V2N (space group P-31m), Mg on V's site, rich limits set by the pure elements or spontaneous vacancies, ignoring other compounds / r²SCAN (remark: not checked against measurements) / solution energy of Mg under V-rich conditions, relative to bulk Mg 1.63 eV / solution energy of Mg under N-rich conditions, relative to bulk Mg -0.01 eV
Ga-Zn-O in the amorphous phase (Ga:Zn at. ratio 1:5), Ga atom (neighbours O at 1.81, 1.86, 1.86 and 1.87 Å; nearest metal Zn at 2.73 Å), pristine, quenched model 6 / r²SCAN (remark: not checked against measurements; a learned potential made the glass) / initial-state Ga 1s core-level shift (CLS) from the mean Ga binding energy in the defect-free film 0.08 eV
Re diffusion along the (11-21)[1-100] symmetric tilt grain boundary in hcp Ru / GGA-PBEsol (remark: the same calculation in r2SCAN missed its lab check) / vacancy-mediated migration barrier of substitutional Re on Ru sites along [1-100], as an Re–vacancy pair 1.51 eV / vacancy-mediated migration barrier of substitutional Re on Ru sites along [11-2-6], as an Re–vacancy pair 1.61 eV
a shorted capacitor of polar (Pca21) Hf0.5Zr0.5O2 (001) between C-ended TaC(111) electrodes, 8 cation planes thick, ordered alloy, rock-salt TaC strained to fit the film, single domain, polarization counted from cubic fluorite / LDA on r2SCAN+rVV10 geometries (remark: the same calculation in HSE06 missed its lab check; an electrode reconstructed; an interface reacted) / φ_Bn at the interface where P points from the film into the electrode 2.30 eV / hole injection barrier at the electrode to which the polarization points 1.75 eV
P substituting for Co at the coincidence interface of B20 CoSi(001) with Ta-terminated WC-type TaN(0001), substituting on the most compressed Co site, one solute atom per 1.54 nm², matched at 8:21 surface cells, rotated by 0°, TaN strained by -0.5% and -1.5% / r²SCAN (remark: not checked against measurements; an idealized interface, with no sites tried inside the TaN; r2SCAN probably overstates its magnetism; a lower, rearranged form isn't counted; the host has moments that may be an artifact; the interface was relaxed in a higher electronic state) / energy change on moving the solute from a substitutional site in bulk CoSi to the segregation site -0.70 eV
HfZrO4 (space group Pc, #7), complex of fluorine incorporated on the oxygen sublattice and aluminum incorporated on the hafnium sublattice, polar orthorhombic phase, Hf and Zr in alternate (001) planes, charge +1, spin 1/2, on the O site with 2 Hf and 1 Zr at a mean 2.11 Å, about C1 symmetry, nucleus: O with 2 Hf at 2.01 to 2.20 Å and 1 Zr at 2.16 Å, 2.72 Å from the atom with the most spin / HSE (remark: a lower, rearranged state exists) / isotropic part of the ¹⁷O hyperfine tensor -5.52 MHz / uniaxial hyperfine constant b of the oxygen-17 nucleus (A∥ = a + 2b) -5.75 MHz / C_Q(¹⁷O) 1.72 MHz / η_EFG 0.50 / N↑ − N↓ in the atom's Voronoi cell 0.030 electrons / net s-electron spin within the atom's projector augmented-wave sphere 0.001 electrons
O vacancy with 2 H atoms added near the interface between orthorhombic Hf0.5Zr0.5O2(100) and amorphous SiO2, located 5.9 Å inside the orthorhombic Hf0.5Zr0.5O2 layer from interface 1 / r²SCAN (remark: one site in one model; the passivant doesn't stay bonded at the defect; not checked against measurements) / binding energy (positive if bound) relative to 2 free H atoms (Fermi level at the VBM of orthorhombic Hf0.5Zr0.5O2) 8.39 eV
monoclinic ZrO2 (space group P2_1/c, #14), complex of a hydrogen interstitial defect and tantalum incorporated on the zirconium sublattice, most stable geometry for each charge state / HSE (remark: not checked against measurements) / ΔE_f (q = 0) at a hydrostatic volume change ΔV/V_0 = -1.5% -53 meV / ΔE_f (q = 0) at a hydrostatic volume change ΔV/V_0 = +1.5% 55 meV / ΔE_form (-2% biaxial strain, (001) plane, q = 0) 52 meV / ΔE_form (+2% biaxial strain, (001) plane, q = 0) -21 meV / change in defect formation energy at -1% strain under uniaxial stress along [100], charge state 0 -6 meV / change in defect formation energy at +1% strain under uniaxial stress along [100], charge state 0 4 meV
Ga2O3 in the amorphous state, O atom (bonded to 3 Ga; 3.80 Å from the defect) at an O vacancy (charge +2; the missing O was bonded to 4 Ga; nearest metals Ga at 2.0 Å, Ga at 2.1 Å, Ga at 2.5 Å, Ga at 2.7 Å and Ga at 3.1 Å) / r²SCAN (remark: such values missed their lab check; a learned potential made the glass) / oxygen-17 quadrupolar coupling C_Q 6.68 MHz / quadrupolar asymmetry 0.44
phosphosilicate glass (P/Si molar ratio 0.125, simulated as Si32P4O74), reaction P-O + CH3OH → P-OCH3 + H-O of one molecule with one P-O bond, attack on P in one PO4 unit, breaking a representative 1.56 Å bond to the O that bridges 1 P and 1 Si at 144° / r2SCAN on r2SCAN+rVV10 geometries (remark: not checked against measurements; the glass is a bond-switching model) / encounter complex energy relative to the infinitely separated molecule and glass -0.32 eV
amorphous multicomponent oxide with In, Ga and Zn cations in a mole ratio of 3:2:1, In atom (with a share of the trapped electrons; neighbours O at 2.10, 2.16, 2.25 and 2.35 Å; nearest metal In at 2.94 Å; 1.9 Å from the defect) at an O vacancy with one H 2.4 Å away (charge -1; as H on metal; the missing O was bonded to 1 In, 1 Ga and 2 Zn; the metals nearest to the vacant site are In at 1.7 Å, In at 1.9 Å, Ga at 2.5 Å, In at 2.5 Å and In at 3.4 Å) / HSE06 ΔSCF on r2SCAN geometries (remark: not checked against measurements; a learned potential made the glass; it may ionize in a larger cell; metals trap two of the electrons, and in HSE06 such forms are almost never as stable as charge +1; without the cell's charged background, about 0.2 eV higher per unit of positive charge) / In 3d BE shift vs. mean In BE of the defect-free film -0.76 eV
monoclinic HfO2, complex of tin incorporated on the hafnium sublattice and silicon incorporated on the hafnium sublattice, most stable geometry for each charge state / r²SCAN (remark: the supercell may bias an open shell's anisotropy; not checked against measurements) / rate of change of the formation energy with equibiaxial tensile strain in (001), charge +1, Fermi level at the top of the valence band 126 meV/% / dE^f/dε under [100] uniaxial tension, charge state +1, E_F = E_V 49 meV/%
Al(CH3)F(ads) → Al(CH3)(ads) + F(ads) over Al(CH3)-precovered (6.9 per nm²) Al/Rh-terminated RhAl(110), periodic surface cell of 1.01 square nanometres / harmonic transition-state theory on r2SCAN+rVV10//rev-vdW-DF2 (remark: the same calculation in rev-vdW-DF2 missed its lab check on clean surfaces' barriers; the surface itself rearranges; the layer rearranges into a higher form than its reference, and a lower one may exist; the saddle has no imaginary mode on a rigid slab) / log10 of the reverse rate constant in s⁻¹ at 300 °C, per site at unit coverages 1.1
α-cristobalite SiO2(101) with 4.9 single silanols per nm², band of the bend of OH bonded to Ru and Si (one mode per cell) at the reacting site after the step O-Ru(C5H5)* + HCOOH → O-Ru(O2CH)* + CpH (earlier: RuCp2 binds at O-H and loses Cp as CpH), 1.6 nm² cell / GGA-PBEsol (remark: not checked against measurements; the product may have lower forms) / IR intensity per cell from the dynamic dipole normal to the surface 49 km/mol
the reaction SiH4* + I* → SiH3* + HI* on Si-terminated tetragonal MoSi2(112) precovered with 5.6 I per nm², 1.24 nm² cell / harmonic transition-state theory on optB88-vdW//rev-vdW-DF2 (remark: the same calculation in rev-vdW-DF2 missed its lab check on clean surfaces' barriers; the surface itself rearranges; the layer rearranges into a higher form than its reference, and a lower one may exist; the search may have missed a lower arrangement of the layer) / log10 of the forward rate constant in s⁻¹ at 200 °C, per site at unit coverages -3.2 / log10 of the forward rate constant in s⁻¹ at 300 °C, per site at unit coverages -0.5 / log10 of the forward rate constant in s⁻¹ at 400 °C, per site at unit coverages 1.4
oxidation of the In–P bond in the InP cluster model In(OH)2(H2O)-PH2 by HO2⁻ in water, extra explicit H2O: 3, etchant: 1 mol/L, reaction type: multistep oxidation / r2SCAN-D4/SMD//B3LYP-D4 (remark: this method missed its lab check; in ωB97M-V/SMD it lies below a neighboring minimum, so is no barrier from that side; includes the metal's uptake of water; the metal may hold too few waters) / Gibbs free energy of TS2 (In–O bond formation) relative to the separated reactants at 25 °C -350.5 kJ/mol
a single Cl adatom on monolayer 1T-PtSe2 / HSE06+D3(BJ)//r2SCAN+rVV10 (remark: not checked against measurements) / adsorption energy referenced to the isolated gas-phase atom (negative if bound) -1.242 eV
amorphous organosilica (SiCOH) with a quarter of its siloxane linkages replaced by Si-CH2-Si (represented by Si32C16O48H32), reaction Si-C + HBr → Si-Br + H-C of one molecule with one Si-C bond, at one 1.87 Å Si–C linkage selected for a low-energy final state, target Si bonded to 2 O and 2 C, leaving C to 2 H and 2 Si, with Si–C–X angles of 103°, 114° and 116° / transition-state theory on r2SCAN+rVV10 (remark: not checked against measurements; the glass is a bond-switching model; other bonds change too; no tunnelling or back reaction) / log10 of the attempt frequency in s⁻¹ at 25 °C, including the zero-point energy factor 11.7 / log10(k/s⁻¹) at 400 °C, with the molecule already next to the bond -13.0 / lg r at 400 °C (reaction frequency r per bond in s⁻¹, gas uptake equilibrated at 1 bar) -17.3 / log10 of the attempt frequency in s⁻¹ at 400 °C, including the zero-point energy factor 11.9 / log10(k/s⁻¹) at 900 °C, with the molecule already next to the bond -2.3 / lg r at 900 °C (reaction frequency r per bond in s⁻¹, gas uptake equilibrated at 1 bar) -7.6
amorphous SiO2 capped with amorphous HfO2, O atom (bonded to 1 H at 0.99 Å and 2 Hf at 2.19 Å; bonded to the added H; 6.0 Å into the amorphous HfO2 from the other interface) at interstitial H (charge +1; 5.8 Å into the amorphous HfO2 from the interface) in a stack / HSE06 ΔSCF (remark: atoms' shifts narrowly missed their lab check; one small model of the interface) / E_B − ⟨E_B⟩ for O 1s (average taken inside the amorphous HfO2 without the defect) 1.10 eV
CH3C(CH2)(CH3)NH2* dissociation to CH3C(CH2)2NH2* + H* at the (111) surface of platinum / harmonic transition-state theory on RPBE//rev-vdW-DF2 / log10 of the rate constant of the forward reaction in s⁻¹ at 200 °C 3.7 / log10 of the rate constant of the forward reaction in s⁻¹ at 300 °C 5.3 / log10 of the rate constant of the forward reaction in s⁻¹ at 400 °C 6.3 / log10 of the reverse rate constant in s⁻¹ at 300 °C, per site at unit coverages 4.4
gaseous CaCl, name: calcium monochloride / G0W0@ωB97X-D3(BJ)//ωB97X-D3(BJ) (remark: not checked against measurements) / binding energy of occupied level 1, counted from the highest, with levels of like energy grouped 6.3 eV / binding energy of occupied level 2, counted from the highest, with levels of like energy grouped 10.7 eV / binding energy of occupied level 3, counted from the highest, with levels of like energy grouped 11.4 eV / binding energy of occupied level 4, counted from the highest, with levels of like energy grouped 23.0 eV
MoP (space group P-6m2, #187), diffusion of interstitial beryllium / RPBE on r2SCAN geometries (remark: not checked against measurements) / diffusion barrier along [001] 1.86 eV / upper bound on the migration barrier for three-dimensional diffusion 3.27 eV / transition-state solution energy of Be, highest saddle, vs. elemental bulk Be 3.10 eV
alpha-quartz GeO2, complex of silicon incorporated on the germanium sublattice and aluminum incorporated on the germanium sublattice, charge +1, spin 1, about C1 symmetry, nucleus: O with 1 Al at 1.68 Å and 1 Ge at 1.73 Å, 2.95 Å from the atom with the most spin / HSE / site-projected net spin of p character (PAW sphere) 0.091 electrons
reaction Ni(acac)2(g) + 21/5 chd(g) → Ni(s) + 21/5 C6H6(g) + 3 C2H4(g) + 4 CO(g) + 26/5 H2(g), acac: acetylacetonate, chd: 1,3-cyclohexadiene / RPBE//rev-vdW-DF2 (remark: this method missed its lab check, putting depositions too far uphill) / electronic energy change of the reaction, ΔE 4.19 eV / Gibbs free energy change at 200 °C for gaseous reactants and products each at 1 bar -4.82 eV / Gibbs free energy change at 300 °C for gaseous reactants and products each at 1 bar -6.38 eV / Gibbs free energy change at 400 °C for gaseous reactants and products each at 1 bar -7.94 eV